According to r2SCAN with semicore states, an O atom (bonded to 4 In at 2.08 to 2.52 Å) in amorphous oxide with a metal composition of In:Ga:Zn = 4:1:1 (quenched structure 2, no defects) (remark: such values missed their lab check; a learned potential made the glass) has a ¹⁷O quadrupolar coupling constant C_Q of 3.12 MHz.
At the HSE06 (partly with r2SCAN force constants) + T-matrix and Boltzmann transport level, a Mg<sub>Al</sub> center in α-alumina (charge state -1, free-carrier scattering neglected, defect concentration 1 × 10²⁰ cm⁻³, directionally averaged) (remark: the same calculation in r2SCAN missed its lab check on dopants that give free carriers) shows a lattice thermal conductivity κ<sub>L</sub> at 300 K in the mass-only approximation for defect scattering of 37.3 W/m·K.
At the harmonic transition-state theory on r2SCAN+rVV10//rev-vdW-DF2 level, the surface reaction CHNH<sub>2</sub>(a) → NH<sub>2</sub>(a) + CH(a) over Si-terminated PtSi(011) (axes b < a < c) (remark: the same calculation in rev-vdW-DF2 missed its lab check on barriers; the surface itself rearranges) shows a log10 of the site-normalized backward rate constant in s⁻¹ at unit coverages, 300 °C of -0.6.
At the transition-state theory on r2SCAN+rVV10 level, the reaction [C4H9S]* + Hf(NMe2)4 → NMe2* + [C4H9S]Hf(NMe2)3 (Hf(NMe2)4 = tetrakis(dimethylamido)hafnium) at a full inhibitor layer of butanethiol (bound by BuSH → C4H9S* + H*; 5.1 per nm²) on bare (001) face of TiSi<sub>2</sub> in the C54 structure (Strukturbericht notation) (10 Pa gas pressure, 1.57 nm² cell) (remark: not checked against measurements; from a constrained structure, not a true saddle; the slab has a lower form; with estimated vibrations) shows a log₁₀ of the Arrhenius prefactor for the surface reaction starting from the adsorbed state, in s⁻¹, at 250 °C of 8.1 and a log10 of the first-order rate constant for reaction of the adsorbed species, in s⁻¹, at 250 °C of -34.1.